Calculated properties

Compound & Case & Functional & Remark & Result \\
\hline
RuCpEt(CO)2 adsorbed on amorphous SiO2 with 2.1 OSiMe3 and 2.1 OH per nm² & coverage 0.69 per nm², intact & r2SCAN+rVV10 & one small patch, and a learned potential made the glass; the surface is metastable, as it has a lower form & shortest non-bonded adsorbate H to surface O distance 2.50 angstrom \\
amorphous-phase Si4O5N2 & one Xe atom, at one cell's lowest site, centred 3.16 Å from the nearest atom of the undisturbed glass, closest contact Xe to O 3.22 Å & PBE0-D3(BJ) on r2SCAN+rVV10 geometries & not checked against measurements; a learned potential made the glass & E_sol (vs. free gas, < 0 if bound) -0.24 eV \\